Computed values

1. cubic Na₃TeF [Pm3̄m]: r2SCAN+rVV10 bulk modulus 35 GPa
2. tetragonal Cu₂InTe₂ [I4/mmm]: r2SCAN+rVV10 density 7.07 g/cm³, energy above competing phases 151 meV/atom, cohesive energy 3.30 eV/atom, states at Fermi level 0.36 per eV per atom